Computed values

crystal; symmetry; system; method; result
scandium iron carbide ScFeC2; P4/nmm; -; PBEsol; mean atomic volume 9.9 A^3/atom
scandium carbide Sc2C; P-3m1; -2.25% biaxial strain in the (0001) plane; r2SCAN+rVV10; "D(E) averaged from about 0.2 eV below to about 0.2 eV above E_F 0.696 states/eV per atom; Fermi velocity averaged over the Fermi surface 2.285 10⁵ m/s; strain-induced change in total energy 15.30 meV per atom; mean biaxial stress (tension positive) -6.320 GPa"
lithium rhodium oxide Li2RhO3; Immm; -; MACE-MPA-0 (machine-learned potential); mean atomic volume 9.2 A^3/atom
Mg2Ti2Ir2InAl; P-4m2; +1% biaxial strain in the (001) plane; WC; hole eff. mass (directional harmonic avg.) 0.683 m₀
Sn3Si2; R-3m; -1% biaxial strain in the (0001) plane; MACE-MPA-0 (machine-learned potential); "strain-induced change in total energy 1.758 meV per atom; mean biaxial stress (tension positive) -0.992 GPa"
Ni7Sn intermetallic; Fm-3m; at 3 GPa; SOGGA; "D(E) averaged from about 0.2 eV below to about 0.2 eV above E_F 1.395 states/eV per atom; spin polarization P close to the Fermi level -60.20 %; largest local spin magnetic moment μ_spin 0.563 μB"
barium yttrium germanide BaYGe2; Cmcm; -; WC; D(E) averaged from about 0.2 eV below to about 0.2 eV above E_F 0.714 states/eV per atom
MnFe3Ni12 intermetallic; P4/mmm; -; PBEsol; net spin moment 1.19 μB per atom